Formula & Space group & Method & Remark & Result \\
\hline
Zn$_2$Cd$_2$STe$_3$ & No. 5 & PBEsol+D3 & - & theoretical VBM–CBM gap 1.06 eV \\
Pd$_2$Al$_3$Sn & No. 224 & vdW-DF-cx & doubtful: it includes the strain energy of another functional's geometry & enthalpy of mixing ΔH$_{mix}$ from the Fm$\bar{3}$m end members PdAl$_2$ and PdSn$_2$ 20.70 meV atom⁻¹ \\
Rb2Ag2HfS4 & C222 & hybrid DFT (HSE06) & - & theoretical smallest valence-to-conduction band gap at the same k-point 3.391 eV \\
Li9Bi2Sb & Immm & PET-OMAD-S (machine-learned potential) & - & V/N 17.9 A^3/atom \\